DFT results

Q: What does r2SCAN+rVV10 give for the ligand transfer F* + SiCl2(CH3)2 → Cl* + SiFCl(CH3)2, which hands Cl to a top Si atom (originally bonded to 3 O and 1 F) on α-cristobalite SiO2(101) with 4.9 × 10¹⁴ F atoms per cm² (surface unit cell of 1.63 nm²) (remark: not checked against measurements)?
A: The initial-state adsorption energy E_ads (negative values indicate binding) is -0.41 eV, the reaction energy ΔE = E(separated products) − E(separated reactants) is 0.07 eV, the reaction energy before product desorption, relative to the separated reactants is -0.26 eV and the energy to desorb the gaseous product is 0.33 eV.